PBEsol run on double perovskite La2NiO6Ru, Sb-for-Ni substitution, 1-in-4 replacement finished: near-Fermi-level density of states (DOS, window half-width ≈ 0.4 eV) = 0.433 states/eV per atom, spin polarization near the Fermi level = -52.62 %, net spin magnetic moment per cell = 11 Bohr magnetons, maximum spin magnetic moment on a single atom = 1.454 Bohr magnetons
HSE06 run on cubic Ge6Ru7Zr4 (Im-3m), Sb-for-Ge substitution, 1-in-12 replacement finished: near-Fermi-level density of states (DOS, window half-width ≈ 0.4 eV) = 0.380 states/eV per atom
PBEsol run on PtNi5Sn2 (I4/mmm), In substituting for Sn, 1 in 8 finished: near-Fermi-level density of states (DOS, window half-width ≈ 0.4 eV) = 0.847 states/eV per atom
PBEsol run on V2MoCr (Fm-3m), Hf substituting for Mo, 1 in 8 finished: near-Fermi-level density of states (DOS, window half-width ≈ 0.4 eV) = 1.045 states/eV per atom
r2SCAN run on orthorhombic Ge3Ir4La2Si (C222), Zn-for-Ge substitution (4-fold site), 1-in-9 replacement finished: near-Fermi-level density of states (DOS, window half-width ≈ 0.4 eV) = 0.509 states/eV per atom
HSE06 run on MnGa4 (R-3m), Hf substituting for Mn, 1 in 6 finished: near-Fermi-level density of states (DOS, window half-width ≈ 0.4 eV) = 0.226 states/eV per atom, spin polarization near the Fermi level = 4.66 %, net spin magnetic moment per cell = 1.27 Bohr magnetons, maximum spin magnetic moment on a single atom = 2.730 Bohr magnetons
AM05 run on rhombohedral AgPd4Sn (R3) finished: near-Fermi-level density of states (DOS, window half-width ≈ 0.4 eV) = 0.592 states/eV per atom
r2SCAN run on orthorhombic Ir3O8Ru (Immm), neutral Ru-on-Ir antisite defect (site 2 of 2), 24-site supercell finished: near-Fermi-level density of states (DOS, window half-width ≈ 0.4 eV) = 0.467 states/eV per atom
r²SCAN+SOC run on hexagonal Al2Hf6Pt (P-62m), Cd-for-Al substitution, 1-in-6 replacement finished: near-Fermi-level density of states (DOS, window half-width ≈ 0.4 eV) = 0.846 states/eV per atom
LAK run on tetragonal Pt9Ti2Zr (P4/mmm) (remark: doubtful: the average over energy may be far from the value at the Fermi level itself, and can even change the other way) finished: near-Fermi-level density of states (DOS, window half-width ≈ 0.4 eV) = 0.491 states/eV per atom
r2SCAN run on orthorhombic AgMgSr (Pnma) finished: near-Fermi-level density of states (DOS, window half-width ≈ 0.4 eV) = 0.548 states/eV per atom
HISS run on ZrTiSe2Te2, Br substituting for Te (site 4 of 4) in a sheet, 1 in 12 (remark: doubtful) finished: near-Fermi-level density of states (DOS, window half-width ≈ 0.4 eV) = 0.262 states/eV per atom